First-principles data

Within r²SCAN, Sr₂V₂O₇ (strontium pyrovanadate) (C2/m) (remark: doubtful) is found to have a conduction-band effective mass of 2.33 mₑ.
Within SG4, ordered Mg₀.₅Zn₀.₅BeSe₂ (I4̄) is found to have a conduction-band effective mass of 0.38 mₑ.
Within WC, ordered In₀.₅Ga₀.₂₅Al₀.₂₅Sb₀.₅P₀.₅ (P1) is found to have a conduction-band effective mass of 0.05 mₑ.
Within GGA-PBEsol, Hg₂ZnPbS₄ (I4̄2m) is found to have a conduction-band effective mass of 0.34 mₑ.